Calculated properties

Crystal, Symmetry, Functional, Result
K₂LiTaSe₂S₂, "Fmm2, #42", r²SCAN+rVV10, wavenumber of the lowest optical phonon at the Γ point 62 cm⁻¹; max. Gamma-point phonon frequency (incl. LO/TO splitting) 441 cm⁻¹; average frequency of the IR-active modes 103 cm⁻¹
TbFeO₃, "R3c, #161", r²SCAN+U, wavenumber of the lowest optical phonon at the Γ point 123 cm⁻¹
Ag₂CuO₄, "P2₁/c, #14", r²SCAN+U, wavenumber of the lowest optical phonon at the Γ point 83 cm⁻¹
NiHfO3, R3c, r²SCAN+U, wavenumber of the lowest optical phonon at the Γ point 144 cm⁻¹